crystal, case, functional, remark, result
decomposition of adsorbed C5H5 to adsorbed cyclo[CCHCHCHCH] and adsorbed H over Co/Si-terminated CoSi(100), -, rev-vdW-DF2, not checked against measurements, reaction energy (each species adsorbed separately) 0.32 eV
methyl-functionalized amorphous SiO2 (model of SiOCH) with 2.8 Si-CH3/nm² and 1.4 OH/nm², "reaction O-H* + CoCp2 → O-Co(C5H5)* + CpH (CoCp2 = bis(cyclopentadienyl)cobalt) at a full inhibitor layer of acetic acid (bound by AcOH + OH* → C2H3O2* + H2O; 0.7 per nm²), A = 1.45 nm² per cell", r2SCAN+rVV10, not checked against measurements; one patch of a glass that a learned potential made; the slab may have a lower form, reaction energy (from the separated reactants to the adsorbed products) 0.26 eV; reaction energy (from the separated reactants to the separated products) 1.50 eV
elementary step SiIN(CH3)2* + * → SiN(CH3)2* + I* on NbSi2(10-12) with Si termination, -, r2SCAN+rVV10//rev-vdW-DF2, not checked against measurements, reaction energy (each species adsorbed separately) -0.51 eV
surface reaction SiI2* → SiI* + I* on the Si-terminated IrSi(011) surface (axes b < a < c), -, optB88-vdW//rev-vdW-DF2, not checked against measurements; an adsorbate has partly split, reaction energy (each species adsorbed separately) -0.02 eV
reaction SiHN(CH3)2* → N(CH3)2* + SiH* on Si-terminated MnP-type RhSi(011) (axes b < a < c), -, RPBE//rev-vdW-DF2, not checked against measurements, reaction energy (each species adsorbed separately) 0.22 eV
CH3C(CH)N* dissociation to CH3C(C)N* + H* at the (321) surface of molybdenum, -, optB88-vdW//rev-vdW-DF2, not checked against measurements, reaction energy (each species adsorbed separately) -0.19 eV
reaction Al(C2H5)2(Cp)* → Al(C2H5)2* + (Cp)* on Al/Ni-terminated NiAl(110), -, rev-vdW-DF2, this method puts whole depositions too far uphill, reaction energy (each species adsorbed separately) -0.29 eV
a-Al2O3 slab with 7.2 surface OH per nm², "reaction PCl3 → PCl2* + Cl*, A = 1.11 nm² per cell", optB88-vdW//r2SCAN+rVV10, not checked against measurements; one patch of a glass that a learned potential made; other bonds change too; the slab has a lower form, "reaction energy (from the separated reactants to the adsorbed products, with the surface annealed) -1.01 eV"
a-WO3 with 4.1 OH/nm² (W native oxide model), "reaction SiMe3(NMe2) → SiMe3* + NMe2* (SiMe3(NMe2) = (dimethylamino)trimethylsilane), A = 1.46 nm² per cell", r2SCAN+rVV10, not checked against measurements; one patch of a glass that a learned potential made, "reaction energy (from the separated reactants to the adsorbed products, with the surface annealed) -1.22 eV"
surface step AlH(CH3)2Br* + TiBr3* → Al(CH3)2Br* + TiHBr3* on the aluminum-terminated (110) face of Al3Ti, -, r2SCAN+rVV10//rev-vdW-DF2, this method puts whole depositions too far uphill; may include the slab's own magnetism; the program warned about an electronic state; an adsorbate has partly split, reaction energy (each species adsorbed separately) -0.04 eV
otherwise uncovered silicon (001) surface with 2×1 periodicity, "reaction SiH2* → SiH* + H* (decomposition of an adsorbed fragment; the group's H moves to a surface Si atom that is two bonds from its site) bridging the two atoms of one dimer (Ge and Ge), A = 2.36 nm² per surface cell", rev-vdW-DF2//r2SCAN+rVV10, not checked against measurements; the path was followed in a higher electronic state, reaction energy 0.06 eV
carbon-doped oxide (SiCOH) with two CH3 for every three Si (amorphous Si27C18O45H54 model), "reaction Si-O + HF → Si-F + H-O of one molecule with one Si-O bond, single site chosen for a low-energy transition state: bond length 1.63 Å, Si under attack with 3 O and 1 C neighbors, departing O with 2 Si neighbors and a bond angle of 134°", r2SCAN+rVV10, this method missed its lab check on reaction energies; the glass is a bond-switching model, "reaction energy (from the free gas and the empty glass, negative if favourable) -0.40 eV"